{"formula": "V2Mn3CoSi2", "sg": "R3m", "case": "Ni substituting for Co, 1 in 4", "xc": "DFT-r2SCAN", "substitution energy E_sub [eV]": 0.5}
{"formula": "Sn2Ge3", "sg": "C2", "case": "Sb substituting for Sn (next to 2 Ge and 2 Sn), 1 in 12", "xc": "DFT-r2SCAN", "substitution energy E_sub [eV]": 0.6}
{"formula": "SrY2O4", "sg": "Fd-3m", "case": "Ca substituting for Y, 1 in 8", "xc": "r²SCAN+D3(BJ)", "substitution energy E_sub [eV]": 4.4}
{"formula": "MgPb3Sn2Te6", "sg": "P-1", "case": "antimony substitutional on tellurium (Sb(Te)) (next to 3 Pb and 3 Sn), 1 in every 18 substituted", "xc": "r²SCAN+SOC", "remark": "doubtful: it includes the strain energy of another functional's geometry", "substitution energy E_sub [eV]": 1.0}
{"formula": "TaNb2AlB8", "sg": "P6/mmm", "case": "S substituting for B (site 2 of 2), 1 in 32", "xc": "vdW-DF-cx", "remark": "doubtful: it includes the strain energy of another functional's geometry", "substitution energy E_sub [eV]": 3.5}
{"formula": "WAl12", "sg": "Im-3", "case": "tin substitutional on aluminum (Sn(Al)), 1 in every 24 substituted", "xc": "PET-OMat-S (machine-learned potential)", "substitution energy E_sub [eV]": 0.6}
{"formula": "CoIn", "sg": "P6/mmm", "case": "zinc substitutional on indium (Zn(In)) (site 2 of 2), 1 in every 18 substituted", "xc": "DFT-r2SCAN", "remark": "doubtful", "substitution energy E_sub [eV]": 0.2}
{"formula": "wurtzite zinc monoselenide", "sg": "P6_3mc", "case": "lead substitutional on zinc (Pb(Zn)), 1 in every 18 substituted", "xc": "DFT-HSE06", "substitution energy E_sub [eV]": 1.8}
{"formula": "ZnTa2O6 (zinc tantalate)", "sg": "P4_2/mnm", "case": "bismuth substitutional on tantalum (Bi(Ta)), 1 in every 8 substituted", "xc": "DFT-HSE06", "remark": "doubtful: it includes the strain energy of another functional's geometry", "substitution energy E_sub [eV]": 8.3}
{"formula": "Ti4NbC4", "sg": "I4/m", "case": "boron substitutional on carbon (B(C)), 1 in every 16 substituted", "xc": "SevenNet-0 (machine-learned potential)", "substitution energy E_sub [eV]": 1.0}
{"formula": "RuAl5", "sg": "I4/mcm", "case": "palladium substitutional on ruthenium (Pd(Ru)), 1 in every 8 substituted", "xc": "PET-MAD-S 1.6 (machine-learned potential)", "substitution energy E_sub [eV]": -0.2}
{"formula": "HfPt2NiSi4", "sg": "Pm", "case": "silver substitutional on platinum (Ag(Pt)) (9-fold site), 1 in every 8 substituted", "xc": "DFT-PBEsol", "substitution energy E_sub [eV]": 1.9}
{"formula": "ordered Ta0.5Nb0.5W1.75Mo0.25", "sg": "P3m1", "case": "hafnium substitutional on niobium (Hf(Nb)) (14-fold site), 1 in every 6 substituted", "xc": "DFT (LDA)", "remark": "doubtful: it includes the strain energy of another functional's geometry", "substitution energy E_sub [eV]": 0.2}
{"formula": "Ba3Hf2InO9", "sg": "P-3m1", "case": "strontium substitutional on barium (Sr(Ba)) (site 1 of 2), 1 in every 6 substituted", "xc": "DFT-HSE06", "remark": "doubtful: it includes the strain energy of another functional's geometry", "substitution energy E_sub [eV]": 0.2}
{"formula": "Rb2TeO2F4", "sg": "I4/m", "case": "Sr substituting for Rb, 1 in 8", "xc": "GAM", "substitution energy E_sub [eV]": -1.1}
{"formula": "Zr4N3", "sg": "P-1", "case": "phosphorus substitutional on nitrogen (P(N)) (site 1 of 2), 1 in every 12 substituted", "xc": "r²SCAN+D3(BJ)-ATM", "substitution energy E_sub [eV]": 2.6}